Simulation summary

crystal	functional	calculated band gap [eV]	expt.
orthorhombic perovskite LaGaO₃	HSE06	5.45	band gap 4.4 eV (orthorhombic perovskite)